Simulation summary

trigonal AlAsGa2P2 in P-3m1, 4.5 GPa by GGA-PBEsol (remark: without LO-TO splitting) → top optical phonon 299 cm-1
tetragonal AuHf in P4/nmm by r²SCAN (remark: without LO-TO splitting) → top optical phonon 162 cm-1
tetragonal As4Hg2SiSn in I-4, +2% (001) biaxial strain by PET-MAD-S 1.6 (machine-learned potential) (remark: without LO-TO splitting) → top optical phonon 353 cm-1
monoclinic Al2BNP2 in Cm, at the lattice parameters of Ga2BNP2 by r²SCAN (remark: without LO-TO splitting) → top optical phonon 824 cm-1
tetragonal AlAs5Ga2In2 in I-4m2 by PET-OMat-S (machine-learned potential) (remark: without LO-TO splitting) → top optical phonon 347 cm-1
orthorhombic CaO8TeZr2 in Cmmm, (001) biaxial strain, ε_∥ = +3%, ε_⊥ = 0 by SevenNet-l3i5+D3(BJ) (machine-learned potential) (remark: without LO-TO splitting) → top optical phonon 707 cm-1
monoclinic RbSe4TeTl in Cm by MACE-MPA-0 (machine-learned potential) (remark: without LO-TO splitting) → top optical phonon 206 cm-1
AuSnSb2 in Cmmm, at 1 GPa by PET-OMat-S (machine-learned potential) (remark: without LO-TO splitting) → top optical phonon 135 cm-1
trigonal CdHgSe6Zn4 in P3m1 by HSE (remark: without LO-TO splitting) → top optical phonon 236 cm-1
V3B4 in Immm, +2% uniaxial strain along [100], other dimensions held by GGA-PBEsol (remark: without LO-TO splitting) → top optical phonon 905 cm-1
rhombohedral AsGaInN in R3m by MACE-MPA-0 (machine-learned potential) (remark: without LO-TO splitting) → top optical phonon 472 cm-1
hcp Ag, applied [11-20]–[0001] shear of +2.25% by LDA (remark: without LO-TO splitting) → top optical phonon 183 cm-1
CuBrCl in P21/m by r2SCAN+D3(BJ) (remark: doubtful; without LO-TO splitting) → top optical phonon 292 cm-1
monoclinic O3Se in P21/c by optPBE-vdW (remark: without LO-TO splitting) → top optical phonon 966 cm-1
Ca2HgP2 in I4/mmm by r²SCAN (remark: without LO-TO splitting) → top optical phonon 357 cm-1
tetragonal ordered Cs0.25K0.75H in I4/mmm, +0.8% (001) biaxial strain by r²SCAN (remark: without LO-TO splitting) → top optical phonon 702 cm-1